Calculated properties

in-plane S divacancy in free-standing puckered monolayer SnS by rev-vdW-DF2 (remark: the same atoms are lower as another defect; not checked against measurements) => charge-neutral formation energy, α-S reference 4.01 eV, energy of formation when neutral, tin-rich environment 2.34 eV, energy of formation when neutral, sulfur-rich environment 4.01 eV